Calculated properties

The reaction O-H* + O-Ti(OiPr)3* → (O)2Ti(OiPr)2* + iPrOH (later ligand exchange; following O-H* + Ti(OiPr)4 → O-Ti(OiPr)3* + iPrOH; the grafted Ti is bonded to two O and one OH of the surface) on hydroxylated monoclinic HfO2(001), with 7.6 bridging OH per nm² (1.06 nm² cell) was studied in rev-vdW-DF2//r²SCAN+rVV10 (remark: r2SCAN+rVV10 missed its lab check on barriers; the path ends above the lowest product, and the step's own rise may be far lower), where its overall Ea (max. rise from any state to a later state, incl. desorption) equals 1.54 eV.
Within RPBE//r²SCAN+rVV10, the etch step *RuF3 + *F → RuF4(g) (the Ru is an adatom, and takes F from the terrace) on Ru(101̄0) + 1.1 F nm⁻² (terrace) (simulation cell with a 0.92 nm² cross-section parallel to the surface) (remark: not checked against measurements; a higher saddle may lie on the way; its electronic state is in doubt; r2SCAN+rVV10's magnetism here may be an artefact; the open-shell product is less sure) is found to have an overall activation barrier including product desorption (maximum energy increase from any state to a subsequent one) of 3.74 eV.
The reaction N-H* + Ti(NMe2)4 → N-Ti(NMe2)3* + HNMe2 (first ligand exchange) on GaN(10-10), with one NH2 on each top Ga and one H on each top N (0.99 nm² cell) was studied in HSE06-D3(BJ)//r²SCAN+rVV10 (remark: r2SCAN+rVV10 missed its lab check on barriers; includes a rearrangement after desorption), where its overall Ea (max. rise from any state to a later state, incl. desorption) equals 0.79 eV.
Within r²SCAN+rVV10, the ligand transfer F* + BCl3 → Cl* + BFCl2, which hands Cl to a top Sc atom (originally bonded to 5 F; already with 1 Cl in place of as many F) on ScF₃(100), fivefold site (simulation cell with a 1.62 nm² cross-section parallel to the surface) (remark: this method missed its lab check on barriers; a higher saddle may lie on the way; a lower path may exist; other bonds change too; the barrier may be largely the molecule's release from another site; the product has a lower form; the saddle covers only part of the step; the saddle may be that of another motion) is found to have an overall activation barrier including product desorption (maximum energy increase from any state to a subsequent one) of 1.46 eV.
Within r²SCAN+rVV10 on rescaled rev-vdW-DF2 geometries, F penetration into TiSi(210) (Si/Ti termination) (axes b < c < a, the most weakly bound atom of an adsorbed layer of 10.3 F atoms/nm² (10 per cell), with the others left on the surface, from its most stable site on the surface to that up to 2.15 Å deep) (remark: not checked against measurements; metastable, as a structure with a displaced host atom lies lower) is found to have a ZPE-uncorrected overall barrier of 2.52 eV.
outward O diffusion at Pd(111) (adsorbate density 10.1 O nm⁻² (6/cell), subsurface-to-surface path of the weakest-bound atom between its lowest-energy sites, initial depth up to 2.15 Å, remaining adsorbates on the surface) was studied in RPBE on rescaled rev-vdW-DF2 geometries (remark: not checked against measurements; a host atom moved far off its site; metastable, as a structure with a displaced host atom lies lower; the highest saddle may be that of a move along the surface; the saddle leads to a state with another adatom moved), where its ZPE-uncorrected overall barrier equals 0.64 eV.
The etch step (*O)3Si(OH) + H2O(g) + H2O(g) → (*O)2Si(OH)2 + *OH + H2O(g) (H2O breaking the Si-O back bond, with a second H2O as the proton's relay) on α-cristobalite SiO₂(101) with 4.9 NH₂ per nm² (computational cell spanning 1.63 nm² in the surface plane) was studied in HSE06-D3(BJ)//r²SCAN+rVV10 with a ωB97M-V cluster correction (remark: r2SCAN+rVV10 missed its lab check on barriers; a better way to the gas may need less; a lower path may exist; the surface is metastable, as it has a lower form), where its overall Ea (max. rise from any state to a later one, incl. desorption) equals 1.84 eV.